Calculated properties

DD-PBE0 on HSE06 geometries gives aluminum-site zirconium complexed with aluminum-site germanium in wurtzite AlN (charge +1, spin 1/2, about Cs symmetry, nucleus: N with 3 Al at 1.84 to 1.88 Å and 1 Zr at 2.14 Å, 2.14 Å from the atom with the most spin) (remark: this charge is never the stable one) a ¹⁴N isotropic hyperfine coupling constant of 0.65 MHz, a dipolar hyperfine coupling T of ¹⁴N (A∥ = A<sub>iso</sub> + 2T) of 2.04 MHz, a C<sub>Q</sub>(¹⁴N) of -0.56 MHz and an integrated spin magnetization in the atom's Voronoi volume of 0.053 electrons.